First-principles data

At the PBEsol level, Mo2SiGe (space group P2/m) shows an enthalpy of formation of 0.02 eV per atom.